First-principles data

Compound, Space group, Functional, Bulk elastic modulus [GPa]
Pb2BaTeSe2, "P-3m1, #164", r2SCAN+rVV10, 46